| Formula | Space group | System | Method | Remark | Result |
|---|---|---|---|---|---|
| the aqueous cleavage of the Si-Si bond of SiH3-SiH3 (a cluster model of silicon) by F⁻ | - | 6 further explicit waters, etchant at 1 mol/L, associative path | ωB97M-V/C-PCM//B3LYP-D4 | this method missed its lab check; in ωB97M-V/SMD it lies below a neighboring minimum, so is no barrier from that side | TS4 Gibbs energy ΔG referenced to the separate reactants at 25 °C (transfer of hydrogen) 71.4 kJ/mol |
| the reaction CH3OH* → CH2OH* + H* on Al/Ru-terminated RuAl(110) | - | - | optB88-vdW//rev-vdW-DF2 | the same calculation in rev-vdW-DF2 missed its lab check | energy barrier for the surface reaction from the adsorbed initial state 0.76 eV; saddle-point energy with respect to the gaseous reactant 0.04 eV |
| N incorporated interstitially just under the mixed Co–Si termination of CoSi(100) | - | the most weakly bound atom of an adsorbed layer of 5.1 N atoms/nm² (4 per cell), with the others left on the surface, most stable site up to 2.15 Å deep | rev-vdW-DF2 | magnetic, but relaxed without spin | lowest of the three N normal-mode frequencies in a rigid host 432 cm-1; N vib. freq. (fixed host, 2nd highest of 3 modes) 519 cm-1; highest of the three N normal-mode frequencies in a rigid host 664 cm-1 |
| Ge | No. 227 | undissociated screw dislocation with interstitial Ge at its core,, Burgers vector 1/2⟨110⟩, line along ⟨110⟩, core structure: glide set, reconstructed with a double period, one defect per 16.1 Å of line | r2SCAN | not checked against measurements | ε(+2/0) − E_VBM in the bulk 0.17 eV |
| Si(100)-(2×1):F with F–Si–Si–F dimers | - | C atom (in C5H2F6O2; bonded to 3 F and C; C-F 1.33 to 1.36 Å, C-C 1.54 Å) of reacted hexafluoroacetylacetone (enol) (inserted into a surface Si-Si bond), coverage 0.85 per nm² | r2SCAN ΔSCF on r2SCAN+rVV10 geometries | its lab check passed, but had no case like this; other products may be lower | C 1s binding energy (referenced to the vacuum level of the adsorbate-free surface, calibrated to one measured line) 297.78 eV |
| surface step MoCl4* + H* ⟶ MoCl3* + HCl* on Mo5Si3(110) terminated by Si | - | - | harmonic transition-state theory on RPBE//rev-vdW-DF2 | the barrier may be far too high, as the path may not begin at the reactant's lowest pose; the path may not begin at the reactant's pose; only an estimate, as no saddle converged; further bonds break past the saddle | log10(k_rev/s⁻¹) at 300 °C, per site at unit coverages -5.4 |
| formation of [Ir(SiH2Cl)(acac)Cl] from [Ir(acac)] and SiH2Cl2 by gas-phase oxidative addition | - | acac: acetylacetonate | ωB97X-D3(BJ) | a species has a lower, rearranged form; an atom bridges the metal and another atom in the product | Mayer bond order of the new Ir-Cl bond in the product 0.82 |
| aqueous cleavage of the Ge-Ge bond of Ge(OH)3-GeH3 (a cluster model of germanium) by HF with H3O⁺ | - | 3 further explicit waters, etchant at 1 mol/L, its parts already together, associative path | PBE0-D3(BJ)/SMD//B3LYP-D4 | this method missed its lab check | relative Gibbs energy of the pre-reactive complex (25 °C, separated reactants as zero) 10.1 kJ/mol; relative Gibbs free energy of TS1 (Ge-F bond forming and 2 H transfers, 25 °C, separated reactants set to zero) 43.6 kJ/mol; relative free energy ΔG of the adduct IM1 at 25 °C (separated reactants taken as zero) 19.1 kJ/mol; TS2 free energy relative to the sum of the isolated reactants (Ge-Ge breaking, transfer of 2 H, T = 25 °C) 174.2 kJ/mol; G(INT2) − G(separated reactants) at 25 °C (bond broken, new group on the center) 172.6 kJ/mol; ΔG of the product complex vs. separated reactants (25 °C) 24.6 kJ/mol |
| wurtzite ZnO(10-10) fluorinated to 11.9 F/nm² | - | C atom (bonded to 3 F and C; one of 2 alike) of intact adsorbed hexafluoroacetylacetone (enol), coverage 0.75 per nm² | r2SCAN+rVV10 | the surface is metastable, as it has a lower form; at best metastable, as a reacted form is lower; a bond of the surface opens | C-F bond length (min) 1.33 Å; longest C–F bond 1.34 Å; d_C-C 1.54 Å; height z (z = 0 at the top heavy atom of the adsorbate-free surface) 1.8 Å |
| α-cristobalite SiO2(101) with a single-silanol density of 4.9 nm⁻² | - | reaction O-SiHMe2* + H2O → O-SiMe2(OH)* + H2 (co-reactant's ligand exchange; following O-H* + SiH2Me2 → O-SiHMe2* + H2; the grafted Si is bonded to one O of the surface), 1.63 nm² cell | RPBE//r2SCAN+rVV10 | not checked against measurements | reactant adsorption energy (negative if bound) -0.27 eV; reaction energy with reactants and products at infinite separation -1.08 eV; ΔE_rxn from separated reactants to products still adsorbed on the surface -1.08 eV; energy required to desorb the gaseous product 0.00 eV |
| wurtzite-phase Al0.67Sc0.33N(0001) layer between two tungsten (110) contacts held at the same potential | - | 8 cation planes thick, ordered alloy with zigzag chains of the rarer cation, bcc W strained to fit the film, abrupt single-domain model, with 2/3 N added for each outermost cation at its top interface, polarized away from the top interface | r2SCAN+rVV10 | the same calculation in HSE06 missed its lab check; an electrode reconstructed | electron barrier height for polarization directed away from the interface 1.91 eV; electron Schottky barrier height with polarization pointing toward the interface 1.44 eV; depth of the valence-band maximum below the electrode Fermi level (P away from the interface) 1.34 eV; hole barrier Φh at the interface with positive bound polarization charge 1.81 eV |
| ZnSe (F-43m) with Al replacing 1.56% of the Zn atoms (3.4×10²⁰ cm⁻³) | - | periodic array of neutral dopants, at the undoped r2SCAN lattice, no spin-orbit coupling | TASK on r2SCAN geometries | not checked against measurements | shift of the valence band maximum on doping, referenced to the host atomic cores -0.030 eV; Bloch character retained by the valence band edge 97 %; fraction of the valence band edge state on aluminum 0.0 %; change in CBM energy due to doping, with the host atom cores as reference -0.053 eV; remaining spectral weight at the bottom of the conduction band 100 %; aluminum character of the conduction band edge 0.9 % |
| MgO | - | point defect Ni_Mg, charge +1, spin 1/2, about D4h symmetry, nucleus: O with 1 Ni at 1.95 Å and 5 Mg at 2.11 to 2.31 Å, 1.95 Å from the atom with the most spin, mean of 4 alike | HSE06 | - | site-projected net spin of p character (PAW sphere) -0.024 electrons |
| bixbyite Sc2O3 | - | point defect Ge_i, in the lowest form on its migration path | HSE06 | not checked against measurements | V_rel (q = 0) 15.8 Å^3 |
| a-InGaZnO (In:Ga:Zn = 5:1:6) | - | Zn atom (bonded to 4 O; 3.41 Å from the defect) at an O vacancy holding one H (charge -1; as H on metal; the missing O was bonded to 1 In and 2 Zn; nearest metals Zn at 1.9 Å, Zn at 2.0 Å, In at 2.4 Å, In at 2.7 Å and Zn at 2.8 Å) | r2SCAN | such values missed their lab check; a learned potential made the glass; metals trap two of the electrons, and in HSE06 such forms are almost never as stable as charge +1 | C_Q (e²qQ/h) of ⁶⁷Zn 21.4 MHz; electric-field-gradient (EFG) asymmetry η 0.31 |
| NH2- and NH-covered beta-phase Si3N4(10-10) (4.5 and 4.5 per nm², respectively) | - | Br atom (no bond to the surface; accepting 3 H bonds from N) of reacted HBr (split into Br (with no bond to the surface) and H (on N)), coverage 0.76 per nm² | r2SCAN on r2SCAN+rVV10 geometries | other products may be lower | ground-state Bader charge of Br -0.80 e; final-state partial charge on Br from Bader analysis, including the charge of the core hole 0.04 e; gain in QTAIM electron population of the adsorbate due to the core hole (exaggerates the charge transfer) 0.17 |